First-principles data

amorphous HfO2 with 6.7 OH per nm², reaction C3H9OSi* + H2O → C3H10OSi + OH* at a full inhibitor layer of hexamethyldisilazane (bound by SiMe3(NHSiMe3) + H* → SiC3H9* + SiC3H11N; 2.5 per nm²), 1.19 nm² cell
functional: r²SCAN+rVV10
remark: one patch of a glass that a learned potential made
d_O-Hf (new bond, product state): 1.95 Å